Zn₂AuCu (Pmmn, No. 59) by DFT (r2SCAN) => mean Bader basin volume (Cu) 12.5 Å³, mean Bader basin volume (Au) 20.0 Å³, mean Bader basin volume (Zn) 11.9 Å³
Sc5Pd2As (I4/mcm) by DFT (r2SCAN) => mean Bader basin volume (Sc) 13.2 Å³, mean Bader basin volume (Pd) 29.1 Å³, mean Bader basin volume (As) 33.1 Å³
UCa₂Rb₃S₆ (C2/m, No. 12) by r²SCAN+rVV10 => mean Bader basin volume (Rb) 27.5 Å³, mean Bader basin volume (Ca) 13.6 Å³, mean Bader basin volume (U) 18.5 Å³, mean Bader basin volume (S) 33.5 Å³
Ca₂BN (C2/m, No. 12) by r²SCAN+rVV10 => mean Bader basin volume (Ca) 17.7 Å³, mean Bader basin volume (B) 17.9 Å³, mean Bader basin volume (N) 18.4 Å³
YNi2 (Fd-3m) by DFT (r2SCAN) => mean Bader basin volume (Y) 14.5 Å³, mean Bader basin volume (Ni) 15.3 Å³
V3W2Ru (P4/mmm) by DFT (r2SCAN) => mean Bader basin volume (V) 9.8 Å³, mean Bader basin volume (W) 18.4 Å³, mean Bader basin volume (Ru) 18.3 Å³
RhPdO₄ (P2₁/c, No. 14) by DFT (r2SCAN) => mean Bader basin volume (Pd) 10.9 Å³, mean Bader basin volume (Rh) 10.6 Å³, mean Bader basin volume (O) 10.2 Å³
Sr2PdTiO6 (Fm-3m) by DFT (r2SCAN) => mean Bader basin volume (Sr) 15.6 Å³, mean Bader basin volume (Pd) 10.2 Å³, mean Bader basin volume (Ti) 6.7 Å³, mean Bader basin volume (O) 12.0 Å³